{"compound": "Se4 W2 Zn1", "space_group": "Fd-3m", "method": "DFT-HSE06", "mean atomic volume [Å3/atom]": 20.8}
{"compound": "Ag1 Ga1 Ni2", "space_group": "P4/mmm", "method": "DFT-PBEsol", "mean atomic volume [Å3/atom]": 12.6}